Calculated properties

With HISS, we obtain for substitutional Sb on the Cu site in Cu2ZnSiS4 (space group Pmn21) (substituted fraction x = 1/8) a calculated widest gap near the Fermi level of 2.004 eV and a calculated gap between filled and empty levels of 2.004 eV. When undoped Cu2ZnSiS4 (orthorhombic, wurtzite-derived, Pmn21) is measured, the band gap is 3.25 eV.

Calculations on Sr2TaNbN2O4 (space group I4) with MACE-MPA-0+D3(BJ) (machine-learned potential) yield a transverse speed of sound in a polycrystal of 3.719 km/s and an elastic Debye temperature of 518.5 K.

With PBEsol, we obtain for LaCu2SnSb (space group P4/nmm) a lowest optical phonon at the zone centre (negative if imaginary) of -31.08 cm⁻¹.

Calculations on a nanosheet of VSn2S2Se4 (space group Cm) (1 ML) with LDA yield a work function of 5.74 eV.